First-principles data

## pristine monoclinic HfO2(-111), one impact of a neutral 25 eV Br atom, normal incidence, impact parameters 0.80 Å to O (1.2 Å deep) and 1.59 Å to Hf (1.2 Å deep), slab at 0 K, depth measured from the topmost host atom, positive inward
r2SCAN molecular dynamics results
remark: one trajectory, not a mean
depth of the projectile (at 1.2 fs): -3.11 Å
depth of the projectile (at 9.2 fs): -2.48 Å
depth of the projectile (at 17.3 fs): -1.85 Å
depth of the projectile (at 25.3 fs): -1.22 Å
depth of the projectile (at 33.5 fs): -0.59 Å
depth of the projectile (at 43.7 fs): 0.07 Å

## α-quartz SiO2(10-10) with 7.6 vicinal OH/nm², surface Si atom (bonded to 3 O, and to O of the adsorbate; 1.4 Å below the adsorbate-free surface's top heavy atom) beside reacted atomic O (turned into HO2 (with OH from the slab, on Si)), adsorbed at an areal density of 0.76/nm²
r2SCAN ΔSCF on r2SCAN+rVV10 geometries results
remark: its lab check passed, but had no case like this; other products may be lower
core-level Si 2p3/2 binding energy (from the vacuum level of the adsorbate-free surface, calibrated to one measured line): 108.87 eV
core-level Si 2p3/2 binding-energy shift (relative to the substrate's own line): 0.08 eV
initial-state part of the Si 2p3/2 shift (relative to the substrate's own line): -0.02 eV
final-state (screening) part of the Si 2p3/2 shift (relative to the substrate's own line): 0.10 eV